r2SCAN gives Ti5PdS10 (#2) a heat of formation of -1.43 eV per atom.
r2SCAN+rVV10 predicts that ordered Ba1.5Ca0.5LaTe3 (#12) has a heat of formation of -1.96 eV per atom.